r2SCAN+U run on KPdCrF₆ (P4₂/mmc) finished: mass per unit volume = 3.83 g/cm3, formation energy with respect to competing phases = 32 meV atom⁻¹
r²SCAN run on K3OBr (Pm-3m) finished: volume per atom = 28.0 Å^3/atom
r2SCAN+U run on CaFe2SiO6 (C2) finished: calculated bandgap = 2.57 eV
r2SCAN+U run on CoMn₂F₆ (P2₁/c) finished: volume per atom = 12.5 Å^3/atom
HSE06 run on InO(OH) (Pmn21) finished: enthalpy of formation = -1.43 eV per atom
r²SCAN run on ZnNi₃O₄ (I4/mmm) finished: volume per atom = 9.3 Å^3/atom
DFT (HSE06) run on CuFeF₆ (R3̄), start: HSE06 finished: bandgap of the HSE06 calculation used as input to G0W0 = 3.06 eV
HSE06 run on LiLuO₂ (I4₁/amd) finished: volume per atom = 12.0 Å^3/atom